Calculated properties

compound	system	method	remark	ΔE$_{sub}$ [eV]
tetragonal InTe	point defect $\mathrm{Zn_{In}}$ (4-fold site), 1 in every 16 substituted	DFT-LDA	doubtful: it includes the strain energy of another functional's geometry	0.0